Simulation summary

tetragonal HgZr₂ScN [P4/mmm] / LDA (remark: without LO-TO splitting) / ω_max(Γ) 574 cm⁻¹
Cu2SiS3 [Cmc21], +1% uniaxial strain along [100] / SG4 / V/N 17 Å3/atom